We ran LAK on r2SCAN geometries on an In atom (bonded to 4 O and 1 H; to 6 O without the defect; 1.84 Å from the defect) at interstitial H (charge -1; as H on metal; nearest metals Zn at 1.7 Å, In at 1.8 Å, Zn at 2.6 Å, Zn at 3.1 Å and Ga at 3.2 Å) in a-InGaZnO (In:Ga:Zn = 5:1:3) (remark: such values missed their lab check, which had only other elements; a learned potential made the glass; usually not the lowest form at this charge) and found that its quadrupole coupling C_Q of ¹¹⁵In is 110 MHz.
When an In atom (with a share of the trapped electrons; neighbours O at 2.10, 2.15, 2.21 and 2.53 Å; nearest metal In at 2.83 Å; 4.74 Å from the defect) at interstitial H (charge -1; as a hydroxyl; nearest metals Ga at 2.4 Å, In at 2.6 Å, In at 2.7 Å, In at 3.2 Å and In at 3.2 Å) in a-InGaZnO (In:Ga:Zn = 2:2:1) is calculated with LAK on r2SCAN geometries (remark: such values missed their lab check, which had only other elements; a learned potential made the glass; metals trap two of the electrons, and in HSE06 such forms are almost never as stable as charge +1; includes a lasting rearrangement of the glass), the quadrupole coupling C_Q of ¹¹⁵In is -302 MHz and the field-gradient asymmetry η is 0.12.
When an In atom (bonded to 5 O; 3.22 Å from the defect) at an O vacancy holding one H (charge -1; as H on metal; the missing O was bonded to 2 In and 1 Ga; nearest metals Zn at 1.5 Å, In at 1.9 Å, Zn at 2.1 Å, Zn at 2.6 Å and Ga at 3.0 Å) in a-InGaZnO4 cooled at a rate of 270 × 10¹² K/s is calculated with HSE06 on r2SCAN geometries (remark: such values missed their lab check, which had only other elements; a learned potential made the glass; metals trap two of the electrons, and in HSE06 such forms are almost never as stable as charge +1; includes a lasting rearrangement of the glass), the quadrupole coupling C_Q of ¹¹⁵In is 183 MHz.
When an In atom (neighbours O at 2.06, 2.10, 2.11, 2.12 and 2.29 Å; nearest metal Ga at 3.06 Å; 2.41 Å from the defect) at an O vacancy (charge +2; the missing O was bonded to 3 In and 1 Zn; nearest metals In at 2.4 Å, In at 2.5 Å, In at 2.6 Å, Zn at 2.8 Å and In at 3.5 Å) in a-InGaZnO (In:Ga:Zn = 3:1:2) is calculated with HSE06 on r2SCAN geometries (remark: such values missed their lab check, which had only other elements; a learned potential made the glass), the quadrupole coupling C_Q of ¹¹⁵In is 329 MHz and the field-gradient asymmetry η is 0.56.
We ran HSE06 on r2SCAN geometries on an In atom (bonded to 5 O; to 6 O without the defect; 2.35 Å from the defect) at an O vacancy holding one H (charge +1; as H on metal; the missing O was bonded to 3 In; nearest metals In at 2.1 Å, In at 2.2 Å, In at 2.3 Å, In at 3.5 Å and In at 3.8 Å) in amorphous In-Ga-Zn oxide (In:Ga:Zn = 10:1:1) (remark: such values missed their lab check, which had only other elements; a learned potential made the glass; the sign means little, as η is near 1) and found that its quadrupole coupling C_Q of ¹¹⁵In is 191 MHz.
When an In atom (bonded to 5 O; 3.67 Å from the defect) at an O vacancy (charge +2; the missing O was bonded to 3 In and 1 Zn; nearest metals In at 2.0 Å, In at 2.2 Å, In at 2.6 Å, Zn at 2.8 Å and Zn at 2.9 Å) in a-In-Zn-O (cation ratio In:Zn = 1:3) is calculated with r2SCAN (remark: such values missed their lab check, which had only other elements; a learned potential made the glass; includes a lasting rearrangement of the glass), the quadrupole coupling C_Q of ¹¹⁵In is 198 MHz and the field-gradient asymmetry η is 0.81.
When an In atom (bonded to 5 O; 2.75 Å from the defect) at interstitial H (charge -1; as a hydroxyl; nearest metals Ga at 2.4 Å, In at 2.7 Å, In at 2.7 Å, In at 2.8 Å and In at 2.8 Å) in a-InGaZnO (In:Ga:Zn = 2:1:1) is calculated with r2SCAN (remark: such values missed their lab check, which had only other elements; a learned potential made the glass; metals trap two of the electrons, and in HSE06 such forms are almost never as stable as charge +1; the sign means little, as η is near 1), the quadrupole coupling C_Q of ¹¹⁵In is 253 MHz and the field-gradient asymmetry η is 0.94.
We ran LAK on r2SCAN geometries on an In atom (bonded to 4 O; 3.43 Å from the defect) at interstitial H (charge +1; as a hydroxyl; nearest metals In at 2.6 Å, In at 2.7 Å, In at 2.9 Å, In at 3.0 Å and In at 3.2 Å) in a-In-Zn-O (cation ratio In:Zn = 5:1) (remark: such values missed their lab check, which had only other elements; a learned potential made the glass) and found that its quadrupole coupling C_Q of ¹¹⁵In is -163 MHz.
When an In atom (bonded to 6 O; 3.73 Å from the defect) at an O vacancy holding one H (charge -1; as H on metal; the missing O was bonded to 1 In and 2 Ga; nearest metals Ga at 1.9 Å, Ga at 2.0 Å, In at 2.2 Å, In at 3.1 Å and Ga at 3.2 Å) in amorphous In-Ga oxide (In:Ga = 1:1) is calculated with LAK on r2SCAN geometries (remark: such values missed their lab check, which had only other elements; a learned potential made the glass; it may ionize in a larger cell; metals trap two of the electrons, and in HSE06 such forms are almost never as stable as charge +1), the quadrupole coupling C_Q of ¹¹⁵In is -157 MHz.
We ran LAK on r2SCAN geometries on an In atom (bonded to 5 O and 1 H; to 5 O without the defect; 2.02 Å from the defect) at an O vacancy holding two H (charge 0; as two H on metals; the missing O was bonded to 3 In; nearest metals In at 2.0 Å, In at 2.4 Å, In at 2.5 Å, In at 2.6 Å and In at 3.1 Å) in amorphous In-Ga-Zn oxide (In:Ga:Zn = 5:1:6) (remark: such values missed their lab check, which had only other elements; a learned potential made the glass; includes a lasting rearrangement of the glass) and found that its quadrupole coupling C_Q of ¹¹⁵In is -108 MHz.
We ran LAK on r2SCAN geometries on an In atom (bonded to 5 O at 2.05 to 2.30 Å) in a-InGaZnO (In:Ga:Zn = 4:1:1) (non-defective cell, melt-quench realization 1) (remark: such values missed their lab check, which had only other elements; a learned potential made the glass) and found that its quadrupole coupling C_Q of ¹¹⁵In is 113 MHz.
We ran LAK on r2SCAN geometries on an In atom (bonded to 5 O; 3.89 Å from the defect) at an O vacancy holding one H (charge +1; as H on metal; the missing O was bonded to 3 In and 1 Zn; nearest metals Zn at 1.8 Å, In at 2.1 Å, In at 2.3 Å, In at 2.6 Å and In at 3.4 Å) in a-In-Zn-O (cation ratio In:Zn = 2:1) (remark: such values missed their lab check, which had only other elements; a learned potential made the glass) and found that its quadrupole coupling C_Q of ¹¹⁵In is -180 MHz.
We ran HSE06 on r2SCAN geometries on an In atom (bonded to 5 O at 2.05 to 2.33 Å) in a-InGaZnO (In:Ga:Zn = 2:1:2) (non-defective cell, melt-quench realization 3) (remark: such values missed their lab check, which had only other elements; a learned potential made the glass) and found that its quadrupole coupling C_Q of ¹¹⁵In is -309 MHz.
We ran r2SCAN with semicore states on an In atom (bonded to 6 O at 2.11 to 2.25 Å) (the higher in coupling of 2 such) in In2O3 in the amorphous phase (non-defective cell, melt-quench realization 4) (remark: such values missed their lab check, which had only other elements; a learned potential made the glass) and found that its quadrupole coupling C_Q of ¹¹⁵In is 182 MHz.
We ran HSE06 on r2SCAN geometries on an In atom (bonded to 6 O at 2.07 to 2.33 Å) in a-InGaZnO (In:Ga:Zn = 1:1:4) (non-defective cell, melt-quench realization 4) (remark: such values missed their lab check, which had only other elements; a learned potential made the glass) and found that its quadrupole coupling C_Q of ¹¹⁵In is 91 MHz.
When an In atom (with a share of the trapped electrons; neighbours O at 2.19, 2.19, 2.20 and 2.37 Å; nearest metal In at 2.85 Å; 2.05 Å from the defect) at an O vacancy (charge 0; the missing O was bonded to 4 In; nearest metals In at 1.9 Å, In at 2.0 Å, In at 2.6 Å, In at 2.6 Å and In at 3.6 Å) in a-InGaZnO (In:Ga:Zn = 3:1:1) is calculated with HSE06 on r2SCAN geometries (remark: such values missed their lab check, which had only other elements; a learned potential made the glass), the quadrupole coupling C_Q of ¹¹⁵In is -285 MHz and the field-gradient asymmetry η is 0.58.
When an In atom (bonded to 7 O; 3.87 Å from the defect) at an O vacancy holding two H (charge 0; as two H on metals; the missing O was bonded to 1 In and 2 Ga; nearest metals Ga at 1.8 Å, In at 2.2 Å, Ga at 2.5 Å, Ga at 2.9 Å and Ga at 3.5 Å) in amorphous In-Ga oxide (In:Ga = 3:1) is calculated with r2SCAN (remark: such values missed their lab check, which had only other elements; a learned potential made the glass), the quadrupole coupling C_Q of ¹¹⁵In is 261 MHz and the field-gradient asymmetry η is 0.89.
We ran r2SCAN on an In atom (bonded to 5 O and 1 H; to 6 O without the defect; 1.87 Å from the defect) at interstitial H (charge -1; as H on metal; nearest metals Ga at 1.8 Å, In at 1.9 Å, In at 2.7 Å, Ga at 2.9 Å and Ga at 3.4 Å) in a-In-Ga-O (cation ratio In:Ga = 1:2) (remark: such values missed their lab check, which had only other elements; a learned potential made the glass; usually not the lowest form at this charge) and found that its quadrupole coupling C_Q of ¹¹⁵In is -135 MHz and its field-gradient asymmetry η is 0.81.
When an In atom (bonded to 5 O at 2.04 to 2.60 Å) in a-In-Zn-O (cation ratio In:Zn = 1:5) (non-defective cell, melt-quench realization 1) is calculated with r2SCAN with semicore states (remark: such values missed their lab check, which had only other elements; a learned potential made the glass), the quadrupole coupling C_Q of ¹¹⁵In is 320 MHz.
When an In atom (bonded to 5 O; 3.92 Å from the defect) at an O vacancy (charge 0; the missing O was bonded to 1 In, 2 Ga and 1 Zn; nearest metals Ga at 1.5 Å, In at 1.9 Å, Zn at 2.0 Å, Ga at 2.4 Å and In at 3.2 Å) in a-InGaZnO (In:Ga:Zn = 2:1:3) is calculated with LAK on r2SCAN geometries (remark: such values missed their lab check, which had only other elements; a learned potential made the glass), the quadrupole coupling C_Q of ¹¹⁵In is 294 MHz.
We ran HSE06 on r2SCAN geometries on an In atom (bonded to 6 O; 3.71 Å from the defect) at an O vacancy holding one H (charge -1; as H on metal; the missing O was bonded to 3 In and 1 Zn; nearest metals In at 1.9 Å, In at 2.2 Å, In at 2.2 Å, In at 2.4 Å and Zn at 2.9 Å) in a-InGaZnO (In:Ga:Zn = 4:2:3) (remark: such values missed their lab check, which had only other elements; a learned potential made the glass; it may ionize in a larger cell; metals trap two of the electrons, and in HSE06 such forms are almost never as stable as charge +1) and found that its quadrupole coupling C_Q of ¹¹⁵In is 66 MHz.
When an In atom (bonded to 5 O; 2.93 Å from the defect) at interstitial H (charge +1; as a hydroxyl; nearest metals In at 2.7 Å, In at 2.8 Å, In at 2.9 Å, In at 2.9 Å and In at 3.0 Å) in a-InGaZnO (In:Ga:Zn = 2:3:1) is calculated with HSE06 on r2SCAN geometries (remark: such values missed their lab check, which had only other elements; a learned potential made the glass; the sign means little, as η is near 1), the quadrupole coupling C_Q of ¹¹⁵In is -72 MHz.
We ran HSE06 on r2SCAN geometries on an In atom (bonded to 5 O; to 6 O without the defect; 2.55 Å from the defect) at an O vacancy holding two H (charge +2; as one H on metal and a hydroxyl; the missing O was bonded to 1 In and 3 Ga; nearest metals Ga at 1.9 Å, Ga at 2.2 Å, Ga at 2.3 Å, In at 2.5 Å and Ga at 3.6 Å) in a-In-Ga-O (cation ratio In:Ga = 1:5) (remark: such values missed their lab check, which had only other elements; a learned potential made the glass) and found that its quadrupole coupling C_Q of ¹¹⁵In is -159 MHz.
When an In atom (bonded to 4 O; to 5 O without the defect; 3.01 Å from the defect) at an O vacancy holding one H (charge -1; as H on metal; the missing O was bonded to 2 Ga and 1 Zn; nearest metals Ga at 1.6 Å, Zn at 2.0 Å, In at 3.0 Å, Zn at 3.2 Å and Zn at 3.4 Å) in amorphous In-Ga-Zn oxide (In:Ga:Zn = 1:1:2) is calculated with LAK on r2SCAN geometries (remark: such values missed their lab check, which had only other elements; a learned potential made the glass; it may ionize in a larger cell; metals trap two of the electrons, and in HSE06 such forms are almost never as stable as charge +1; includes a lasting rearrangement of the glass), the quadrupole coupling C_Q of ¹¹⁵In is -264 MHz.